First-principles data

r²SCAN gives CuTi₃N₂ (space group P6₃/mmc, No. 194) a crystallographic density D_x of 5.69 g cm⁻³, a decomposition energy ΔE_d (compound minus competing phases) of 100 meV atom⁻¹, a cohesive energy per atom of 5.88 eV atom⁻¹ and a DOS at E_F of 0.68 per eV per atom. r²SCAN predicts that CsTh₂Al₄Si₆ (space group P3̄m1, No. 164) has a crystallographic density D_x of 4.84 g cm⁻³, a cohesive energy per atom of 4.56 eV atom⁻¹ and a DOS at E_F of 0.196 per eV per atom. r²SCAN gives CsSc₂Se₃ (space group P3̄m1, No. 164) a crystallographic density D_x of 4.89 g cm⁻³, a decomposition energy ΔE_d (compound minus competing phases) of 10 meV atom⁻¹, a cohesive energy per atom of 4.55 eV atom⁻¹ and a DOS at E_F of 0.35 per eV per atom. r2SCAN+rVV10 predicts that K₂BiInS₄ (space group P2/c, No. 13) has a crystallographic density D_x of 4.35 g cm⁻³, a decomposition energy ΔE_d (compound minus competing phases) of 16 meV atom⁻¹ and a cohesive energy per atom of 3.46 eV atom⁻¹. r2SCAN+U gives Ga₂Mo₃O₁₂ (space group R3̄c, No. 167) a crystallographic density D_x of 3.56 g cm⁻³ and a decomposition energy ΔE_d (compound minus competing phases) of 1 meV atom⁻¹. r²SCAN gives Sc3Zr7Mo2N12 (space group C2/m) a crystallographic density D_x of 6.80 g cm⁻³, a cohesive energy per atom of 6.80 eV atom⁻¹ and a DOS at E_F of 0.224 per eV per atom. When VF2 (P42/mnm) is measured, the density is 3.96 g/cm³ (293 K). r2SCAN+U gives VF₂ (space group I4/m, No. 87) a crystallographic density D_x of 3.22 g cm⁻³ and a decomposition energy ΔE_d (compound minus competing phases) of 64 meV atom⁻¹. r²SCAN gives Sr9Y2Bi2Se9 (space group C2/m) a crystallographic density D_x of 5.09 g cm⁻³, a decomposition energy ΔE_d (compound minus competing phases) of 56 meV atom⁻¹ and a cohesive energy per atom of 4.44 eV atom⁻¹. r²SCAN predicts that Sr₂Cu₂Ga (space group Immm, No. 71) has a crystallographic density D_x of 5.10 g cm⁻³, a cohesive energy per atom of 3.04 eV atom⁻¹ and a DOS at E_F of 0.582 per eV per atom. r²SCAN predicts that Co₂Ni₅Si (space group P4/mmm, No. 123) has a crystallographic density D_x of 8.64 g cm⁻³, a decomposition energy ΔE_d (compound minus competing phases) of 36 meV atom⁻¹, a cohesive energy per atom of 4.87 eV atom⁻¹ and a DOS at E_F of 0.61 per eV per atom. r²SCAN predicts that HfBeC (space group P6₃/mmc, No. 194) has a crystallographic density D_x of 11.04 g cm⁻³, a cohesive energy per atom of 6.52 eV atom⁻¹ and a DOS at E_F of 0.105 per eV per atom. r²SCAN gives La₃ThO₅N (space group P2₁/m, No. 11) a crystallographic density D_x of 7.48 g cm⁻³ and a cohesive energy per atom of 7.06 eV atom⁻¹. r²SCAN predicts that LiAlSi₂As₄ (space group Pmn2₁, No. 31) has a crystallographic density D_x of 3.73 g cm⁻³, a decomposition energy ΔE_d (compound minus competing phases) of 40 meV atom⁻¹ and a cohesive energy per atom of 3.59 eV atom⁻¹. r²SCAN gives MnTi₂O₅ (space group Cmcm, No. 63) a crystallographic density D_x of 4.09 g cm⁻³, a decomposition energy ΔE_d (compound minus competing phases) of 13 meV atom⁻¹ and a cohesive energy per atom of 6.35 eV atom⁻¹. GGA-PBEsol gives FeNiSb (space group P6̄2m, No. 189) a crystallographic density D_x of 7.88 g cm⁻³, a decomposition energy ΔE_d (compound minus competing phases) of 202 meV atom⁻¹ and a DOS at E_F of 0.69 per eV per atom. r²SCAN predicts that CuSbF6 (space group R-3) has a crystallographic density D_x of 4.18 g cm⁻³, a cohesive energy per atom of 3.64 eV atom⁻¹ and a DOS at E_F of 0.17 per eV per atom.